DD-PBE0 run on V_O–H complex with a single H in a-InGaZnO4 (quenched at 3 K/ps) (remark: a learned potential made the glass; not checked against measurements) finished: standard deviation over sites of the reaction energy per H for filling the vacancy from H2 gas, charge state 0 empty and +1 filled, Fermi level at the CBM = 0.39 eV, standard deviation over sites of the reaction energy per H for filling the vacancy from H2 gas, charge state +2 empty and +1 filled, Fermi level at the CBM = 0.63 eV
HSE06 (relaxed in HSE06) run on an O vacancy holding two H in amorphous Ga2O3 (remark: a learned potential made the glass; not checked against measurements) finished: standard deviation over sites of the reaction energy per H for filling the vacancy from H2 gas, charge state 0 empty and 0 filled, Fermi level at the CBM = 0.07 eV, standard deviation over sites of the reaction energy per H for filling the vacancy from H2 gas, charge state +2 empty and 0 filled, Fermi level at the CBM = 0.40 eV
r²SCAN run on doubly H-occupied O vacancy in amorphous indium gallium zinc oxide (In:Ga:Zn = 1:1:4) (remark: a learned potential made the glass; not checked against measurements) finished: standard deviation over sites of the reaction energy per H for filling the vacancy from H2 gas, charge state 0 empty and 0 filled, Fermi level at the CBM = 0.18 eV, standard deviation over sites of the reaction energy per H for filling the vacancy from H2 gas, charge state +2 empty and 0 filled, Fermi level at the CBM = 0.19 eV
HSE run on an O vacancy holding two H in amorphous In-Ga-Zn oxide (In:Ga:Zn = 4:2:3) (remark: a learned potential made the glass; not checked against measurements) finished: standard deviation over sites of the reaction energy per H for filling the vacancy from H2 gas, charge state 0 empty and 0 filled, Fermi level at the CBM = 0.11 eV, standard deviation over sites of the reaction energy per H for filling the vacancy from H2 gas, charge state +2 empty and 0 filled, Fermi level at the CBM = 0.17 eV